crystal; case; theory; remark; result
bare a-Al2O3; "etch step *AlCl + HCl(g) → *AlCl-Cl + H (on 1 Cl) (HCl splitting its H-Cl bond; once the site has reacted with 1 HCl), before the step the site Al has bonds of 1.71, 1.79 and 1.82 (to O) and 2.11 Å (to Cl), 1.11 nm² slab cell"; RPBE//r²SCAN+rVV10; "not checked against measurements; a lower path may exist; one patch of a glass that a learned potential made"; "activation barrier relative to the adsorbed reactants 0.81 eV; transition-state energy minus the sum of the isolated reactant energies 0.67 eV"
clean Si(111)-(2×2) with adatoms; "reaction GeH3SiH3(g) → GeH2SiH3* + H* (dissociative adsorption; GeH2SiH3 goes to the Si adatom and H to the Si rest atom) at an adatom and the nearest rest atom (bare Si and bare Si), in-plane supercell area 1.54 nm²"; r²SCAN+rVV10; this method missed its lab check on barriers; "activation barrier relative to the adsorbed state 0.33 eV; ΔE‡ measured from the infinitely separated reactants -0.02 eV; barrier for the reverse reaction 2.11 eV; energetic span δE, max(Ej − Ei) with state j after state i 0.33 eV"
Ge(110), with one H on each top Ge atom; etch step (*Ge)(*GeH)2Ge(OH) + H2O(g) → (*GeH)2Ge(OH)2 + *GeH (H2O breaking the Ge-Ge back bond), 1.36 nm² cell; HSE06-D3(BJ)//r²SCAN+rVV10; "r2SCAN+rVV10 missed its lab check on barriers; a higher saddle may lie on the way; the saddle covers only part of the step"; "activation barrier relative to the adsorbed reactants 1.61 eV; transition-state energy minus the sum of the isolated reactant energies 1.27 eV; reverse activation barrier 0.81 eV"
hydroxylated α-cristobalite SiO2(101) with 4.9 single silanols per nm²; "reaction O-Mn(C5H5)* + NH3 → O-Mn(NH2)* + CpH (co-reactant's ligand exchange; following O-H* + MnCp2 → O-Mn(C5H5)* + CpH; the grafted Mn is bonded to one O and one OH of the surface), in-plane supercell area 1.63 nm²"; rev-vdW-DF2//r²SCAN+rVV10; "r2SCAN+rVV10 missed its lab check on barriers; the reference surface isn't in its lowest form"; "activation barrier relative to the adsorbed state 1.22 eV; ΔE‡ measured from the infinitely separated reactants 0.34 eV; reverse activation barrier measured from the adsorbed final state 0.56 eV; maximum uphill energy along the full pathway through desorption, from any state to any later one 1.29 eV"
β-Si3N4(0001) surface with 6.0 NH2/nm² and 6.0 NH/nm²; "reaction B-N-H* + SiH2Cl2 → B-N-SiH2Cl* + HCl (next cycle's ligand exchange; following N-H* + BCl3 → N-BCl2* + HCl and then N-BCl2* + NH3 → N-BCl(NH2)* + HCl and then N-BCl(NH2)* + NH3 → N-B(NH2)2* + HCl; the grafted B is bonded to one NH of the surface), A_cell = 1.50 nm²"; HSE06-D3(BJ)//r²SCAN+rVV10; r2SCAN+rVV10 missed its lab check on barriers; "energy barrier relative to the adsorbed reactants 0.50 eV; energy of the activated complex with the isolated reactants taken as zero -0.23 eV; E(TS) − E(adsorbed products) 0.77 eV; maximum rise in energy from any state to a later one on the full reaction and desorption profile 1.21 eV"
(110)-oriented GaAs with an otherwise clean surface and +3.0% in-plane biaxial strain; reaction H* + H* → H2(g) (recombinative desorption) at two bonded surface atoms (Ga-H and As-H), in-plane supercell area 1.44 nm²; r²SCAN+rVV10; "this method missed its lab check on barriers; a higher saddle may lie on the way"; "activation energy Ea 1.40 eV; reverse activation barrier measured from the adsorbed final state 1.27 eV"
otherwise H-covered Ge(001)-2×1; "reaction Ge2H6(g) → GeH3* + GeH3* (dissociative adsorption; GeH3 goes to the Ge atom and GeH3 to the Sn atom) at neighbouring atoms of two dimers in one row (bare Ge and bare Sn), 2.56 nm² cell"; RPBE//r²SCAN+rVV10; "r2SCAN+rVV10 missed its lab check on barriers; a lower path may exist"; "activation barrier relative to the adsorbed state 0.97 eV; ΔE‡ measured from the infinitely separated reactants 1.13 eV; barrier for the reverse reaction 2.24 eV; energetic span δE, max(Ej − Ei) with state j after state i 1.13 eV"
clean InAs(110); "reaction CBr4(g) → CBr3* + Br* (dissociative adsorption; CBr3 goes to the In atom and Br to the As atom) at two bonded surface atoms (bare In and bare As), 1.57 nm² cell"; RPBE//r²SCAN+rVV10; "r2SCAN+rVV10 missed its lab check on barriers; other bonds change too; the saddle may be that of another motion"; "forward barrier from an intermediate state 0.79 eV; ΔE‡ measured from the infinitely separated reactants 0.71 eV; barrier for the back reaction out of an intermediate 0.77 eV"
otherwise adsorbate-free Si(001)-(2×1); "reaction GeH3* → GeH2* + H* (decomposition of an adsorbed fragment; the group's H moves to a surface Si atom that is three or more bonds from its site) at the two atoms of one dimer (Si-GeH3 and Ge-H), in-plane supercell area 2.36 nm²"; RPBE//r²SCAN+rVV10; "r2SCAN+rVV10 missed its lab check on barriers; a bare dimer is flat rather than buckled in some state; a lower path may exist; a spin crossing wasn't calculated; a structure isn't fully relaxed; may be too high, as neighbouring dimers tilt alike at a saddle"; "activation energy Ea 0.92 eV; barrier for the reverse reaction 0.40 eV"